DFT results

Calculations on a Ge dangling bond (backed by two Ge and one O) near the interface of GeO2 on Ge(001) (0.9 Å into the Ge from interface 1, total charge 0, reaction: Ge-H + NH3 → Ge-NH2 + H2) with HISS (remark: one path at one site in one model; the bonds that change differ from those named; an end point may not be fully relaxed; may include a change elsewhere in the stack; not checked against measurements) yield a FS energy vs. lone neutral passivated center and NH3(g) of 0.25 eV.